Computed values

DFT-PBEsol gives davemaoite (calcium metasilicate) (space group Pm-3m, no. 221) an isotropic shear modulus μ (Hill approximation) of 162.8 GPa, a Young's modulus (Voigt–Reuss–Hill average) of 395.6 GPa, an elastic stiffness coefficient c<sub>11</sub> of 378.2 GPa, an elastic stiffness coefficient c<sub>12</sub> of 158.1 GPa, an elastic stiffness coefficient c<sub>44</sub> of 211.6 GPa and a Poisson's ratio (Hill) of 0.215.
BEEF-vdW gives a Sb-for-Sn substitution (Sb<sub>Sn</sub>) in Cd<sub>3</sub>SnTe<sub>4</sub> (space group I-42m, no. 121) (1/4 substitution) (remark: doubtful) a calculated maximum gap around the Fermi energy of 0.312 eV.
WC predicts that a (110) film of NbPt2 (about 10 Å thick) has an electron work function of 4.9 eV.
PET-OMAD-S (machine-learned potential) predicts that CuAg<sub>3</sub>Ge<sub>2</sub>S<sub>6</sub> (space group P1, no. 1) has a bulk modulus B<sub>0</sub> of 65 GPa.
DFT-HSE06 predicts that a (100)-oriented slab of SrCuZnGe<sub>2</sub> (thickness: approx. 9 Å, indexing: ordered cell, substitution: Cd for outermost Zn) has an electronic density of states near the Fermi level (within about 0.2 eV) of 0.392 states/eV per atom.
MACE-MPA-0 (machine-learned potential) predicts that a neutral Sc vacancy (V<sub>Sc</sub>) in ScPt<sub>5</sub>P (space group P4/mmm, no. 123) (28-atom supercell, elemental reference states) has a formation enthalpy of 5.0 eV.
rVV10 predicts that a neutral Se vacancy (site 1 of 8) in Hf2ZrTiSe8 (space group P3m1) (36-atom cell, from the pure elements) has a formation enthalpy of 3.4 eV.
DFT-PBEsol gives a neutral Ir-on-La antisite (4-fold site) in La3IrAu (space group Cmcm) (30-atom cell) an electronic density of states near the Fermi level (within about 0.4 eV) of 0.879 states/eV per atom.
DFT-r2SCAN gives LaNbSi3 (space group P63/mmc) an electronic density of states near the Fermi level (within about 0.4 eV) of 0.409 states/eV per atom.
CAM-B3LYP gives Ag<sub>2</sub>HgGeTe<sub>2</sub>Se<sub>2</sub> (space group P1, no. 1) a calculated VBM–CBM gap of 2.7 eV.
DFT-PBEsol gives CrRh<sub>3</sub>(311) (space group Pm-3m, no. 221) (4.5 Å slab) an E<sub>surf</sub> of 2.8 J m⁻².
rMS-RPBEl gives a neutral native In interstitial (In<sub>i</sub>) in Ti<sub>5</sub>In<sub>3</sub> (space group Cmmm, no. 65) (32-atom cell, In-rich growth conditions) (remark: doubtful: it includes the strain energy of another functional's geometry) a formation enthalpy of 3.8 eV.
DFT-PBEsol predicts that a neutral Sc vacancy in ScHfPt6 (space group P4/mmm) (32-atom cell) has an electronic density of states near the Fermi level (within about 0.4 eV) of 0.577 states/eV per atom.
DFT-HSE06 predicts that Nb<sub>6</sub>PtGa(100) (space group I4/mmm, no. 139) (9.5 Å slab) (remark: doubtful) has an electronic density of states near the Fermi level (within about 0.2 eV) of 0.875 states/eV per atom.
DFT-HSE06 predicts that MgLaRhSi2 (space group I-4m2) has an electronic density of states near the Fermi level (within about 0.2 eV) of 0.292 states/eV per atom.
DFT-PBEsol gives a Mo-for-Ti substitution (Mo<sub>Ti</sub>) in Ti<sub>3</sub>Ni (space group Pm-3n, no. 223) (1/24 substitution) an electronic density of states near the Fermi level (within about 0.4 eV) of 1.245 states/eV per atom.
PET-OMat-S (machine-learned potential) predicts that Ru2Ir3Co2 (space group C2/m) (remark: without LO-TO splitting) has a top zone-centre optical mode of 224 cm^-1.
DFT-PBEsol gives a neutral Zn vacancy (V<sub>Zn</sub>) (site 3 of 3) in Zn<sub>12</sub>In (space group C2/m, no. 12) (26-atom cell, In-rich growth conditions) a formation enthalpy of 0.3 eV.
rev-vdW-DF2 predicts that ZrPdIn<sub>2</sub> (space group P4/mmm, no. 123) has an electronic density of states near the Fermi level (within about 0.2 eV) of 0.433 states/eV per atom and a mean magnitude of the group velocity on the Fermi surface of 5.892 10⁵ m/s.
DFT-HSE06 gives zinc-blende ZnS (space group F-43m, no. 216) a calculated maximum gap around the Fermi energy of 3.385 eV and a calculated energy gap between occupied and unoccupied states of 3.385 eV. Experimentally, it has a band gap of 3.68 eV (zincblende, 300 K).
EAM (force field) gives CoNi5 (space group Cmmm) a bulk modulus B<sub>0</sub> of 152 GPa.
DFT-r2SCAN predicts that Pd7SnSb2 (space group Fmmm) has a lattice parameter a of 5.689 Å, a lattice constant b of 5.691 Å and a length of lattice vector c of 22.16 Å.
SCAN gives a sheet of In3GaTe2Se2 (remark: doubtful: it includes the strain energy of another functional's geometry) a ΔH<sub>f</sub> of -0.5 eV atom⁻¹.
DFT-r2SCAN predicts that Cd<sub>2</sub>SeTe(100) (space group P4/nmm, no. 129) (8.3 Å slab) has a mean nearest-neighbour distance of 2.644 Å, a separation of the film's two opposite outermost atomic planes of 8.231 Å and a shortest interatomic distance of 2.579 Å.
DFT-HSE06 predicts that Pt<sub>6</sub>CuAgZn (space group Fmm2, no. 42) has a calculated VBM–CBM gap of 0.0 eV.
DFT-HSE06 predicts that Ga<sub>4</sub>Al<sub>11</sub>SiP<sub>4</sub>Sb<sub>12</sub> (space group Cm, no. 8) has a calculated maximum gap around the Fermi energy of 0.806 eV and a calculated energy gap between occupied and unoccupied states of 0.000 eV.
MVS predicts that a sheet of SiSe (space group Cmc21) (3 layers) has a conduction band minimum below the vacuum level of 4.2 eV.
DFT-PBEsol predicts that Hf<sub>5</sub>TiZr<sub>2</sub>O<sub>2</sub> (space group I4/mmm, no. 139) has an electronic density of states near the Fermi level (within about 0.4 eV) of 0.815 states/eV per atom and a ΔE<sub>mix</sub> vs. Pm-3m Hf<sub>3</sub>ZrO and Pm-3m Ti<sub>3</sub>ZrO of 9.965 meV atom⁻¹.
rMS-RPBEl predicts that the (010) surface of HfSn2SiO8 (space group Immm) (9.8 Å film) (remark: doubtful: it includes the strain energy of another functional's geometry) has an E<sub>surf</sub> of 0.8 J m⁻².
MACE-MPA-0+D3(BJ) (machine-learned potential) predicts that MgPbBr<sub>4</sub> (space group P2/m, no. 10) (remark: without LO-TO splitting) has a top zone-centre optical mode of 231 cm^-1.
MS-PBEl predicts that Sc6Mn3AlGa2C3 (space group C2/m) has an electronic density of states near the Fermi level (within about 0.4 eV) of 0.366 states/eV per atom.
MACE-MPA-0 (machine-learned potential) gives NiAgAl<sub>2</sub> (space group P4/mmm, no. 123) an elastic stiffness coefficient c<sub>44</sub> of 43.01 GPa, a Poisson's ratio (Hill) of 0.348, a polycrystalline P-wave velocity of 4.944 km/s, an isotropic aggregate V<sub>S</sub> of 2.388 km/s and a θ<sub>D</sub>^el of 330.4 K.